Simulation summary

[DFT-r2SCAN] trigonal AlSiSbTe (P3m1): computed band gap = 1.14 eV